Simulation summary

Q: What does DFT (r2SCAN) give for Y3TlZnP4 [P-43m, no. 215] (at 2 GPa)?
A: The mean atomic volume is 28.9 A^3/atom.

Q: What does DFT-PBE give for TiSi2O6 [C2, no. 5] (-0.75% biaxial strain in the (001) plane)?
A: The elastic strain energy is 0.342 meV/atom and the direction-averaged in-plane stress σ_ip (positive for tension) is -0.486 GPa.

Task: estimate the r2SCAN+rVV10 result for InB5N4P2 [P3m1, no. 156] (on the lattice of GaB5N4P2).
Answer: density of states within about 0.4 eV of the Fermi energy 0.287 states/eV per atom

Task: estimate the DFT-PBE result for La2PbS4 [I-42d, no. 122] (+3% uniaxial strain along [110]).
Answer: calculated minimum direct energy gap 2.282 eV

Q: What does DFT (r2SCAN) give for CsLuSn2O6 [Amm2, no. 38] (at 1.5 GPa)?
A: The mean atomic volume is 13.7 A^3/atom.

Q: What does PBE+U give for Ca4Mn2O7 [Cmce]?
A: The formation energy per atom is -2.82 eV atom⁻¹.

Q: What does SevenNet-0 (machine-learned potential) give for MnHI [P63/mmc]?
A: The stiffness matrix element C44 is 6.37 GPa, the isotropic Poisson ratio (VRH) is 0.283, the polycrystalline P-wave velocity is 3.206 km/s, the transverse sound velocity v_t of the polycrystalline aggregate is 1.764 km/s and the Debye temperature derived from elastic moduli is 198.4 K.

Task: estimate the DFT-PBE result for perovskite KNiF3 (-3% biaxial strain in the (001) plane).
Answer: mean atomic volume 12.9 A^3/atom

Q: What does PBE+D3(BJ) give for ordered InSe0.625S0.375 [P3m1, no. 156] (+0.75% shear strain between [1-100] and [11-20])?
A: The elastic strain energy is 0.105 meV/atom and the shear stress τ is 0.170 GPa.

Q: What does DFT (r2SCAN) give for ZrWC2 [P-6m2] (+2% biaxial strain in the (0001) plane) (remark: without LO-TO splitting)?
A: The top zone-centre optical mode is 667 cm^-1.

Task: estimate the DFT-PBE result for Au5Cu3Sn8 [C2/m] (+0.75% biaxial strain in the (001) plane).
Answer: mean atomic volume 22.2 A^3/atom

Q: What does hybrid DFT (HSE06) give for a free-standing 2D crystal of FeCl2?
A: The maximum atom-resolved spin moment is 3.638 μ_B.

Task: estimate the optB88-vdW result for WMo2 [C2/m, no. 12] (+5.4% shear strain between [010] and [001]).
Answer: density of states within about 0.2 eV of the Fermi energy 0.583 states/eV per atom

Task: estimate the DFT (r2SCAN) result for Ba4MgZr5O15 [Cmmm].
Answer: formation energy per atom -3.42 eV atom⁻¹

Task: estimate the DFT-PBE result for Al4PN3 [P-43m] (remark: without LO-TO splitting).
Answer: top zone-centre optical mode 577 cm^-1

In experiments on InS (Pnnm), the formation enthalpy is -138.1 kJ/mol (298.15 K).
Task: estimate the DFT (r2SCAN) result for InS [I4/mcm, no. 140].
Answer: formation energy per atom -0.58 eV atom⁻¹